Relaxed structures from a DFT study of V on Si's site at the Frank partial of vacancy type in Si (Fd-3m)

They can include metastable forms and reference structures, such as a clean host or a free molecule. Learned potentials proposed many of the starting structures, and made any amorphous part.

The defect in the dipole's cell (Si615V, net moment 2.8 μB), relaxed in r2SCAN:
616
Lattice="21.269 -20.057 -2.2998 19.0102 20.057 1.6686 0 0 15.3992" pbc="T T T"
Si 31.862 -7.048 -0.556
Si 34.04 -6.047 -0.588
Si 34.052 -3.652 -0.614
Si 29.592 -3.135 -0.611
Si 36.287 -2.79 -0.622
Si 23.001 -13.382 -0.362
Si 23.031 -11.03 -0.365
Si 29.712 -10.591 -0.447
Si 25.257 -10.155 -0.394
Si 25.291 -7.795 -0.394
Si 20.737 -7.297 -0.357
Si 27.481 -6.789 -0.433
Si 20.728 -4.989 -0.351
Si 27.511 -4.411 -0.418
Si 22.928 -4.212 -0.359
Si 18.59 -1.135 -0.364
Si 18.445 -17.279 -0.34
Si 20.718 -16.524 -0.348
Si 20.746 -14.173 -0.342
Si 16.189 -13.324 -0.304
Si 16.203 -10.962 -0.296
Si 18.484 -10.341 -0.329
Si 18.498 -8.022 -0.336
Si 14.02 -6.886 -0.295
Si 14.034 -4.551 -0.331
Si 16.339 -4.171 -0.344
Si 22.749 -1.932 -0.287
Si 11.766 -9.722 -0.198
Si 11.729 -7.332 -0.165
Si 24.857 -1.112 -0.211
Si 7.362 -6.056 -0.089
Si 24.832 1.154 -0.114
Si 7.396 -3.637 -0.045
Si 9.663 -2.887 -0.049
Si 2.823 -0.386 0.041
Si 27.11 1.384 0.043
Si 7.314 0.444 0.127
Si 9.549 -0.347 0.24
Si 30.737 0.362 1.08
Si 32.971 -0.428 1.192
Si 30.736 -3.883 1.32
Si 32.917 -2.865 1.308
Si 13.174 -1.371 1.275
Si 39.708 -0.384 1.302
Si 37.461 0.393 1.279
Si 30.722 -6.315 1.37
Si 15.451 -1.137 1.436
Si 30.623 2.903 1.368
Si 32.893 3.652 1.363
Si 32.925 6.071 1.404
Si 26.371 -13.252 1.537
Si 26.398 -10.875 1.525
Si 28.576 -9.875 1.484
Si 28.616 -7.484 1.48
Si 24.124 -7.134 1.539
Si 26.311 -3.857 1.531
Si 15.426 1.129 1.533
Si 28.557 7.346 1.482
Si 28.529 9.735 1.514
Si 21.867 -17.288 1.574
Si 24.124 -16.488 1.568
Si 17.323 -14.126 1.612
Si 24.145 -14.124 1.56
Si 19.6 -13.423 1.588
Si 19.626 -11.083 1.59
Si 21.879 -10.314 1.564
Si 15.114 -10.099 1.637
Si 21.898 -7.981 1.563
Si 15.107 -7.754 1.625
Si 17.397 -7.243 1.592
Si 17.416 -4.944 1.581
Si 24.122 -4.807 1.555
Si 19.634 -4.225 1.577
Si 12.965 -3.659 1.591
Si 19.602 -1.918 1.571
Si 21.745 -1.145 1.634
Si 17.534 1.954 1.608
Si 26.252 4.567 1.65
Si 26.266 6.903 1.613
Si 21.794 8.052 1.648
Si 21.868 10.365 1.592
Si 24.125 10.972 1.583
Si 24.102 13.336 1.622
Si 12.841 -10.651 1.709
Si 26.065 -1.57 1.718
Si 21.693 1.157 1.685
Si 17.358 4.234 1.683
Si 23.945 4.19 1.665
Si 12.771 4.423 1.739
Si 19.557 5.022 1.674
Si 19.548 7.332 1.687
Si 14.987 7.809 1.716
Si 14.997 10.171 1.698
Si 17.215 11.034 1.683
Si 17.283 13.388 1.683
Si 19.537 14.193 1.661
Si 19.558 16.539 1.655
Si 21.838 17.285 1.661
Si 8.414 -7.002 1.821
Si 10.658 -6.374 1.785
Si 10.661 -3.953 1.835
Si 23.837 1.919 1.79
Si 12.8 6.802 1.753
Si 10.561 10.602 1.768
Si 3.995 -3.549 1.908
Si 6.258 -2.792 1.897
Si 3.998 2.8 1.943
Si 10.691 3.149 1.932
Si 6.232 3.663 1.934
Si 6.241 6.058 1.909
Si 8.418 7.06 1.877
Si 6.204 -0.382 2.028
Si 27.681 0.133 2.026
Si 3.961 0.406 1.978
Si 10.565 0.683 2.221
Si 29.719 -0.668 2.948
Si 12.6 -0.125 3.144
Si 34.086 0.402 3.142
Si 34.052 -3.652 3.237
Si 29.592 -3.135 3.238
Si 36.286 -2.79 3.227
Si 36.323 -0.396 3.192
Si 31.862 -7.048 3.294
Si 34.04 -6.047 3.261
Si 34.036 2.817 3.271
Si 36.306 3.567 3.259
Si 29.624 3.968 3.334
Si 31.871 7.016 3.346
Si 29.712 -10.591 3.403
Si 27.481 -6.789 3.417
Si 27.51 -4.41 3.431
Si 16.448 -1.899 3.381
Si 29.626 6.389 3.383
Si 18.444 -17.276 3.51
Si 20.717 -16.523 3.502
Si 20.746 -14.173 3.508
Si 23.001 -13.382 3.488
Si 16.19 -13.324 3.545
Si 23.031 -11.029 3.484
Si 18.484 -10.341 3.52
Si 25.258 -10.155 3.455
Si 18.498 -8.022 3.513
Si 25.291 -7.795 3.456
Si 20.737 -7.297 3.493
Si 20.728 -4.989 3.498
Si 14.034 -4.55 3.519
Si 16.339 -4.17 3.506
Si 22.928 -4.212 3.49
Si 18.59 -1.133 3.486
Si 18.54 1.169 3.537
Si 14.214 1.577 3.452
Si 25.178 7.773 3.543
Si 25.177 10.118 3.529
Si 27.451 10.664 3.457
Si 16.203 -10.962 3.554
Si 14.02 -6.885 3.555
Si 22.749 -1.932 3.563
Si 24.858 -1.112 3.638
Si 20.682 1.945 3.6
Si 27.32 3.674 3.577
Si 13.965 3.861 3.641
Si 20.65 4.253 3.594
Si 16.149 4.809 3.616
Si 22.87 4.974 3.588
Si 16.147 7.13 3.633
Si 22.885 7.273 3.578
Si 18.354 7.997 3.608
Si 18.308 10.316 3.616
Si 13.878 10.886 3.646
V 20.643 11.09 3.572
Si 13.911 13.263 3.634
Si 20.694 13.505 3.583
Si 16.14 14.133 3.61
Si 22.972 14.149 3.554
Si 16.16 16.497 3.602
Si 18.419 17.294 3.595
Si 11.766 -9.721 3.652
Si 11.729 -7.331 3.684
Si 24.832 1.154 3.734
Si 11.665 7.496 3.692
Si 11.7 9.887 3.687
Si 7.36 -6.057 3.764
Si 7.395 -3.637 3.804
Si 9.662 -2.888 3.802
Si 9.559 6.328 3.801
Si 2.823 -0.386 3.89
Si 0.576 0.391 3.867
Si 27.11 1.385 3.893
Si 7.367 2.88 3.863
Si 9.547 3.897 3.851
Si 7.314 0.444 3.98
Si 9.549 -0.348 4.091
Si 30.736 0.362 4.929
Si 32.971 -0.428 5.041
Si 13.174 -1.37 5.128
Si 37.458 0.397 5.129
Si 30.722 -6.315 5.22
Si 30.735 -3.882 5.17
Si 32.917 -2.865 5.158
Si 39.706 -0.374 5.156
Si 30.623 2.903 5.217
Si 32.893 3.652 5.213
Si 28.576 -9.874 5.334
Si 28.615 -7.484 5.329
Si 15.451 -1.138 5.286
Si 32.925 6.071 5.254
Si 28.557 7.346 5.333
Si 21.867 -17.284 5.425
Si 24.124 -16.487 5.417
Si 24.145 -14.123 5.41
Si 19.6 -13.422 5.437
Si 26.371 -13.251 5.387
Si 19.627 -11.083 5.439
Si 26.397 -10.875 5.375
Si 21.879 -10.314 5.413
Si 21.898 -7.981 5.413
Si 17.397 -7.243 5.441
Si 24.124 -7.134 5.388
Si 17.416 -4.944 5.431
Si 24.122 -4.806 5.405
Si 19.635 -4.225 5.427
Si 26.311 -3.856 5.381
Si 12.966 -3.659 5.444
Si 19.602 -1.918 5.42
Si 15.427 1.129 5.381
Si 28.529 9.736 5.365
Si 17.323 -14.125 5.462
Si 15.114 -10.099 5.487
Si 15.108 -7.754 5.474
Si 21.745 -1.145 5.483
Si 21.693 1.157 5.533
Si 17.534 1.953 5.458
Si 17.358 4.233 5.529
Si 23.945 4.19 5.512
Si 26.251 4.568 5.5
Si 19.557 5.02 5.522
Si 26.266 6.903 5.462
Si 19.547 7.329 5.519
Si 21.793 8.049 5.515
Si 21.852 10.36 5.55
Si 17.206 11.034 5.546
Si 24.114 10.972 5.483
Si 24.099 13.336 5.471
Si 17.281 13.389 5.533
Si 19.535 14.194 5.512
Si 19.557 16.54 5.529
Si 21.838 17.285 5.506
Si 12.841 -10.652 5.559
Si 10.661 -6.374 5.636
Si 26.065 -1.57 5.567
Si 23.837 1.919 5.638
Si 12.769 4.422 5.591
Si 12.799 6.801 5.606
Si 14.985 7.808 5.565
Si 14.992 10.17 5.585
Si 10.562 10.602 5.618
Si 8.418 -7.003 5.671
Si 10.662 -3.954 5.685
Si 6.248 -2.805 5.746
Si 8.418 7.06 5.727
Si 3.978 -3.557 5.757
Si 3.96 0.407 5.827
Si 3.998 2.801 5.792
Si 10.69 3.149 5.784
Si 6.231 3.664 5.785
Si 6.241 6.059 5.759
Si 6.198 -0.39 5.877
Si 27.681 0.134 5.875
Si 10.564 0.683 6.072
Si 29.719 -0.668 6.797
Si 36.322 -0.395 7.042
Si 12.603 -0.118 6.994
Si 34.086 0.403 6.992
Si 31.86 -7.047 7.145
Si 34.038 -6.045 7.113
Si 34.05 -3.65 7.087
Si 29.591 -3.134 7.088
Si 36.284 -2.789 7.078
Si 34.036 2.817 7.121
Si 36.305 3.568 7.11
Si 16.448 -1.9 7.231
Si 29.625 3.968 7.184
Si 29.627 6.388 7.233
Si 31.872 7.016 7.196
Si 23 -13.382 7.338
Si 23.029 -11.029 7.333
Si 29.707 -10.591 7.257
Si 25.256 -10.154 7.304
Si 25.29 -7.795 7.305
Si 20.738 -7.296 7.343
Si 27.48 -6.789 7.266
Si 20.728 -4.989 7.348
Si 27.51 -4.411 7.281
Si 22.928 -4.212 7.34
Si 18.59 -1.135 7.336
Si 14.219 1.585 7.302
Si 27.47 10.663 7.317
Si 18.445 -17.277 7.359
Si 20.717 -16.521 7.352
Si 20.745 -14.171 7.358
Si 16.19 -13.324 7.395
Si 16.206 -10.962 7.402
Si 18.486 -10.341 7.369
Si 18.499 -8.022 7.363
Si 14.021 -6.885 7.406
Si 14.034 -4.551 7.37
Si 16.34 -4.171 7.356
Si 22.749 -1.932 7.412
Si 18.54 1.166 7.386
Si 20.681 1.941 7.45
Si 27.32 3.673 7.426
Si 20.65 4.248 7.441
Si 22.874 4.953 7.444
Si 22.887 7.247 7.427
Si 25.177 7.77 7.393
Si 25.203 10.116 7.389
Si 18.402 10.334 7.449
Si 20.664 11.093 7.438
Si 20.683 13.433 7.427
Si 22.96 14.135 7.402
Si 11.774 -9.722 7.506
Si 11.732 -7.332 7.535
Si 24.858 -1.112 7.488
Si 13.974 3.872 7.49
Si 16.163 4.825 7.464
Si 16.16 7.153 7.48
Si 11.661 7.495 7.543
Si 18.387 8.001 7.453
Si 11.686 9.886 7.545
Si 13.857 10.887 7.508
Si 13.908 13.265 7.487
Si 16.137 14.135 7.457
Si 16.158 16.5 7.454
Si 18.412 17.31 7.45
Si 7.36 -6.06 7.612
Si 24.832 1.154 7.584
Si 7.391 -3.64 7.654
Si 9.66 -2.89 7.652
Si 2.823 -0.383 7.74
Si 0.576 0.396 7.718
Si 27.11 1.384 7.743
Si 7.365 2.877 7.713
Si 9.545 3.896 7.702
Si 9.557 6.327 7.652
Si 7.312 0.44 7.828
Si 9.548 -0.349 7.94
Si 30.736 0.362 8.779
Si 32.97 -0.427 8.891
Si 30.734 -3.881 9.02
Si 32.915 -2.863 9.008
Si 13.174 -1.368 8.976
Si 39.707 -0.379 9.002
Si 37.46 0.395 8.978
Si 30.719 -6.313 9.07
Si 15.451 -1.138 9.135
Si 30.624 2.902 9.067
Si 32.893 3.652 9.062
Si 32.926 6.071 9.104
Si 26.369 -13.252 9.236
Si 26.393 -10.875 9.225
Si 28.568 -9.874 9.184
Si 28.613 -7.483 9.179
Si 24.124 -7.134 9.238
Si 26.311 -3.857 9.23
Si 15.427 1.129 9.232
Si 28.558 7.345 9.184
Si 28.538 9.734 9.221
Si 21.866 -17.285 9.273
Si 24.123 -16.487 9.267
Si 17.324 -14.125 9.312
Si 24.144 -14.124 9.26
Si 19.6 -13.422 9.288
Si 19.627 -11.083 9.29
Si 21.88 -10.314 9.264
Si 15.121 -10.099 9.336
Si 21.898 -7.981 9.263
Si 15.11 -7.754 9.324
Si 17.398 -7.243 9.291
Si 17.417 -4.944 9.281
Si 24.122 -4.806 9.255
Si 19.635 -4.226 9.277
Si 12.965 -3.657 9.292
Si 19.603 -1.919 9.27
Si 21.745 -1.146 9.334
Si 17.535 1.952 9.307
Si 26.266 6.9 9.312
Si 24.083 10.974 9.31
Si 24.094 13.337 9.32
Si 12.85 -10.653 9.408
Si 26.066 -1.571 9.416
Si 21.693 1.155 9.384
Si 17.357 4.232 9.38
Si 23.949 4.181 9.368
Si 12.773 4.424 9.439
Si 26.253 4.565 9.35
Si 19.558 5.01 9.371
Si 19.547 7.318 9.375
Si 14.992 7.81 9.414
Si 21.788 8.04 9.353
Si 15.021 10.171 9.415
Si 21.795 10.361 9.355
Si 17.253 11.041 9.382
Si 17.283 13.395 9.38
Si 19.541 14.185 9.357
Si 19.564 16.536 9.367
Si 21.838 17.289 9.357
Si 8.415 -7.003 9.521
Si 10.66 -6.375 9.484
Si 10.661 -3.954 9.534
Si 23.839 1.912 9.492
Si 12.802 6.803 9.454
Si 10.553 10.603 9.474
Si 3.977 -3.555 9.608
Si 6.248 -2.806 9.597
Si 3.997 2.801 9.643
Si 10.692 3.149 9.632
Si 6.231 3.663 9.634
Si 6.24 6.058 9.609
Si 8.416 7.06 9.578
Si 6.198 -0.391 9.727
Si 27.682 0.132 9.725
Si 3.96 0.407 9.677
Si 10.564 0.682 9.922
Si 29.719 -0.668 10.648
Si 12.603 -0.118 10.844
Si 34.086 0.403 10.841
Si 34.05 -3.65 10.935
Si 29.591 -3.134 10.939
Si 36.285 -2.789 10.926
Si 36.322 -0.395 10.891
Si 31.86 -7.047 10.992
Si 34.038 -6.046 10.96
Si 34.036 2.817 10.971
Si 36.305 3.568 10.959
Si 29.627 3.966 11.034
Si 31.873 7.015 11.045
Si 29.707 -10.591 11.1
Si 27.48 -6.788 11.117
Si 27.51 -4.41 11.132
Si 16.448 -1.899 11.081
Si 29.628 6.386 11.083
Si 18.443 -17.276 11.209
Si 20.717 -16.523 11.202
Si 20.745 -14.173 11.208
Si 23 -13.382 11.188
Si 16.19 -13.325 11.245
Si 23.029 -11.029 11.184
Si 18.486 -10.342 11.221
Si 25.255 -10.155 11.156
Si 18.499 -8.022 11.213
Si 25.29 -7.795 11.156
Si 20.738 -7.297 11.193
Si 20.728 -4.99 11.198
Si 14.034 -4.549 11.218
Si 16.34 -4.17 11.205
Si 22.928 -4.213 11.19
Si 18.591 -1.134 11.186
Si 18.54 1.167 11.236
Si 14.219 1.585 11.152
Si 25.178 7.77 11.242
Si 25.174 10.115 11.228
Si 27.451 10.664 11.156
Si 16.206 -10.962 11.255
Si 11.775 -9.722 11.346
Si 14.021 -6.884 11.254
Si 22.749 -1.933 11.263
Si 24.86 -1.118 11.338
Si 20.682 1.94 11.3
Si 27.323 3.671 11.276
Si 13.975 3.873 11.34
Si 20.65 4.247 11.294
Si 16.163 4.825 11.315
Si 22.871 4.962 11.288
Si 16.16 7.153 11.332
Si 22.887 7.262 11.277
Si 18.387 7.999 11.307
Si 18.401 10.333 11.307
Si 13.881 10.887 11.346
Si 20.658 11.096 11.278
Si 13.911 13.265 11.334
Si 20.682 13.436 11.281
Si 16.141 14.135 11.31
Si 22.961 14.137 11.255
Si 16.16 16.499 11.302
Si 18.418 17.3 11.294
Si 11.732 -7.332 11.383
Si 24.834 1.146 11.435
Si 11.665 7.496 11.392
Si 11.7 9.887 11.387
Si 7.36 -6.06 11.463
Si 7.392 -3.64 11.505
Si 9.661 -2.889 11.501
Si 9.559 6.327 11.501
Si 2.823 -0.383 11.59
Si 0.576 0.396 11.565
Si 27.111 1.382 11.593
Si 7.366 2.877 11.562
Si 9.547 3.896 11.55
Si 7.312 0.44 11.678
Si 9.548 -0.348 11.79
Si 30.737 0.362 12.629
Si 32.972 -0.428 12.741
Si 13.175 -1.368 12.826
Si 39.705 -0.374 12.848
Si 37.458 0.397 12.827
Si 30.721 -6.315 12.92
Si 30.736 -3.883 12.869
Si 32.917 -2.865 12.858
Si 30.624 2.902 12.918
Si 32.894 3.651 12.913
Si 28.576 -9.874 13.033
Si 28.615 -7.484 13.029
Si 15.452 -1.137 12.985
Si 32.926 6.07 12.954
Si 28.558 7.344 13.031
Si 21.866 -17.288 13.124
Si 24.123 -16.488 13.117
Si 24.145 -14.124 13.11
Si 19.6 -13.423 13.138
Si 26.371 -13.252 13.086
Si 19.627 -11.084 13.14
Si 26.397 -10.875 13.074
Si 21.879 -10.314 13.114
Si 21.898 -7.981 13.113
Si 17.397 -7.243 13.141
Si 24.124 -7.134 13.089
Si 17.416 -4.944 13.131
Si 24.122 -4.807 13.105
Si 19.635 -4.226 13.126
Si 26.311 -3.858 13.082
Si 12.966 -3.657 13.141
Si 19.602 -1.919 13.12
Si 15.427 1.129 13.081
Si 28.54 9.733 13.055
Si 17.323 -14.126 13.162
Si 15.114 -10.099 13.186
Si 15.107 -7.754 13.174
Si 21.745 -1.146 13.184
Si 21.693 1.155 13.235
Si 17.535 1.953 13.158
Si 17.358 4.233 13.231
Si 23.949 4.181 13.209
Si 26.254 4.565 13.198
Si 19.558 5.011 13.223
Si 26.266 6.9 13.163
Si 19.547 7.318 13.23
Si 21.789 8.04 13.209
Si 21.796 10.361 13.189
Si 17.255 11.041 13.243
Si 24.084 10.974 13.163
Si 24.095 13.337 13.173
Si 17.284 13.395 13.234
Si 19.541 14.185 13.214
Si 19.565 16.536 13.217
Si 21.839 17.289 13.21
Si 12.841 -10.652 13.258
Si 10.662 -6.373 13.333
Si 26.066 -1.572 13.269
Si 23.839 1.912 13.336
Si 12.774 4.424 13.289
Si 12.802 6.803 13.304
Si 14.992 7.811 13.266
Si 15.022 10.171 13.266
Si 10.554 10.603 13.312
Si 8.419 -7.003 13.37
Si 10.663 -3.953 13.384
Si 6.248 -2.805 13.448
Si 8.417 7.06 13.426
Si 3.978 -3.557 13.459
Si 3.96 0.407 13.528
Si 3.997 2.801 13.492
Si 10.693 3.149 13.481
Si 6.23 3.664 13.483
Si 6.24 6.058 13.458
Si 6.198 -0.39 13.577
Si 27.682 0.132 13.576
Si 10.565 0.683 13.771
Si 29.719 -0.669 14.498
Si 36.323 -0.396 14.741
Si 12.603 -0.118 14.694
Si 34.087 0.402 14.692
Si 34.036 2.817 14.821
Si 36.306 3.567 14.81
Si 16.448 -1.9 14.931
Si 29.625 3.968 14.884
Si 29.627 6.388 14.933
Si 31.872 7.016 14.895
Si 14.219 1.585 15.002
Si 27.474 10.663 14.993
Si 18.539 1.166 15.087
Si 27.32 3.673 15.126
Si 20.65 4.249 15.146
Si 22.875 4.953 15.132
Si 22.887 7.249 15.129
Si 25.178 7.77 15.092
Si 25.21 10.115 15.064
Si 20.668 11.092 15.118
Si 20.684 13.432 15.134
Si 22.961 14.135 15.108
Si 18.413 17.309 15.139
Si 20.681 1.942 15.151
Si 13.974 3.873 15.19
Si 16.163 4.825 15.167
Si 16.16 7.154 15.184
Si 11.662 7.495 15.24
Si 18.388 8.002 15.161
Si 11.687 9.886 15.229
Si 18.405 10.334 15.167
Si 13.859 10.886 15.185
Si 13.908 13.265 15.182
Si 16.138 14.135 15.163
Si 16.159 16.5 15.15
Si 9.558 6.327 15.349
Si 0.575 0.391 15.416
Si 7.367 2.879 15.41
Si 9.546 3.897 15.399
